Computed values

GaP, Ge incorporated on the P sublattice (GeP), charge -1, atom: P with 4 Ga at 2.34 to 2.37 Å, 3.9 Å from the defect / PBEsol ΔSCF on r2SCAN geometries (remark: such values missed their lab check, which had only other elements; one k-point can split like atoms by about 0.3 eV) / ΔEB(P 2p) relative to the perfect crystal: -0.32 eV
InP, H-Mg pair (H(i)–Mg(In)), charge 0, atom: P with 1 H at 1.41 Å and 3 In at 2.58 Å, 1.4 Å from the defect / PBEsol ΔSCF on r2SCAN geometries (remark: such values missed their lab check, which had only other elements; one k-point can split like atoms by about 0.3 eV) / ΔEB(P 2p) relative to the perfect crystal: 0.69 eV